{"formula": "tungsten(IV) sulfide", "case": "atomically thin sheet", "xc": "PBE0@PBE", "electron affinity [eV]": 3.33}
{"formula": "ZrPtS2Se2", "case": "atomically thin sheet", "xc": "DFT-HSE06", "remark": "doubtful", "electron affinity [eV]": 4.82}
{"formula": "Tl3Ga3Se4Te2", "case": "atomically thin sheet", "xc": "rev-vdW-DF2", "remark": "doubtful", "electron affinity [eV]": 5.22}
{"formula": "ZrSSe", "case": "sheet", "xc": "DFT-PBEsol", "electron affinity [eV]": 5.26}
{"formula": "InTe", "case": "sheet, on the lattice of InSe", "xc": "DFT-r2SCAN", "electron affinity [eV]": 3.41}
{"formula": "Hf3Se5S", "case": "sheet, +1.6% biaxial strain in its plane", "xc": "DFT-PBE", "electron affinity [eV]": 4.91}
{"formula": "In5GaTe4Se2", "case": "atomically thin sheet, +3% biaxial strain in its plane", "xc": "DFT-HSE06", "electron affinity [eV]": 4.05}
{"formula": "diarsenic triselenide", "case": "atomically thin sheet, +1.6% uniaxial strain along a shortest lattice vector", "xc": "DFT-PBE", "electron affinity [eV]": 3.33}